First-principles data

With r²SCAN, we obtain for BaSrMgAs2 in Cmc2_1 an atomic volume of 30.6 Å³/atom. With GAM, we obtain for RuS2 in P4_2/mnm a frequency of the lowest Γ-point optical mode (negative values denote imaginary frequencies) of 32.61 1/cm. Calculations on H5NBr2 in Imm2 (at 6 GPa) with rVV10 yield a frequency of the lowest Γ-point optical mode (negative values denote imaginary frequencies) of 100.7 1/cm. Calculations on YbRu2Si2 in I4/mmm with r2SCAN+rVV10 (remark: doubtful: it includes the strain energy of another functional's geometry) yield a heat of formation of -0.86 eV per atom.